| compound | space group | theory | remark | ΔE_mix vs. Fm-3m SrS and Fm-3m SrTe [meV per atom] |
|---|---|---|---|---|
| S1 Sr2 Te1 | P4/mmm, no. 123 | PBE+D3(BJ) | doubtful: it includes the strain energy of another functional's geometry | 90.26 |